DFT results

Formula	System	Method	Result
first intermediate in the aqueous cleavage of the Si-H bond of SiF3-H by OH⁻ with N(CH3)4⁺	3 further explicit waters, etchant at 1 mol/L, its parts already together, associative path; at this point: adduct	B3LYP-D4/C-PCM	d(Si–H) for the bond to the leaving group 1.480 Å; Si–O bond distance (new bond) 1.667 Å; angle between the newly formed bond and the leaving-group bond 124 deg
second transition state in the aqueous oxidation of the Si-H bond of Si(SiH3)3-H (a cluster model of silicon) by HO2⁻	4 further explicit waters, etchant at 1 mol/L, multistep oxidation; at this point: H-O forms, Si-H breaks and O-O breaks	B3LYP-D4/C-PCM	d(Si–H) for the bond to the leaving group 1.583 Å; abs(ν_imag) 669 cm^-1
transition state of the gas-phase ligand exchange NbH3Cp2 + SiH2Cl2 → NbH2Cp2Cl + SiH3Cl	along the singlet reaction coordinate	ωB97X-D3(BJ)	Si-H distance (forming bond) 1.48 Å; BO_Mayer(Si–H) of the forming bond 0.76
gas-phase reaction SiH2F2 + H2 → SiH3F + HF	-	ωB97X-D3(BJ)	newly formed Si–H bond distance in product 1 1.48 Å; Mayer bond order (MBO) of the newly formed Si–H bond in the first product 0.95; Hirshfeld charge of Si in the first product 0.43 e; d(H–F) of the new bond in the second product 0.93 Å; Mayer bond order of the second product's new hydrogen–fluorine bond 0.97
intermediate in the aqueous cleavage of the Si-H bond of SiH(GeH3)(OH)-H (a cluster model of SiGe) by water	3 further explicit waters, in pure water, associative path; at this point: adduct	B3LYP-D4/C-PCM	d(Si–H) for the bond to the leaving group 1.490 Å
transition state in the aqueous cleavage of the Si-H bond of Si(SiH3)3-H (a cluster model of silicon) by water	1 further explicit water, in pure water, direct path with no adduct; at this point: Si-O forms, Si-H breaks and 2 H transfers	B3LYP-D4/C-PCM	d(Si–H) for the bond to the leaving group 1.712 Å; abs(ν_imag) 562 cm^-1; Si-O distance (forming bond) 1.750 Å; angle θ between the incipient bond and the bond to the leaving group (LG) 83 deg
intermediate in the aqueous oxidation of the Si-H bond of Si(SiH3)(OH)2-H (a cluster model of silicon) by H2O2 with HF	3 further explicit waters, etchant at 1 mol/L, its parts already together, multistep oxidation; at this point: adduct	B3LYP-D4/C-PCM	d(Si–H) for the bond to the leaving group 1.482 Å
intermediate in the aqueous oxidation of the Si-H bond of Si-H at a corner of a ten-atom cage cut from silicon and capped with H, as on a (111) face (a cluster model of silicon) by H2O2 with NH3	3 further explicit waters, etchant at 1 mol/L, its parts already together, multistep oxidation; at this point: adduct	B3LYP-D4/C-PCM	d(Si–H) for the bond to the leaving group 1.499 Å; Si–O bond distance (new bond) 1.985 Å; angle between the newly formed bond and the leaving-group bond 86 deg
the third transition state in the aqueous cleavage of the Si-H bond of SiH-H on an edge of a ten-atom cage cut from silicon and capped with H, as on a (100) face (a cluster model of silicon) by OH⁻ with N(CH3)4⁺	3 further explicit waters, etchant at 1 mol/L, its parts already together, associative path; at this point: H transfer	B3LYP-D4/C-PCM	d(Si–H) for the bond to the leaving group 3.375 Å; abs(ν_imag) 858 cm^-1